Simulation summary

GGA-PBE gives a V_C[0] center in Hf₂TiCN₂ (P-3m1, No. 164) (24-atom cell, μi = μi(pure element)) an E_form of 1.89 eV.